crystal, space group, theory, maximum first-shell bond length around copper [angstrom]
CuSi2P3, "Imm2, No. 44", DFT (r2SCAN), 2.264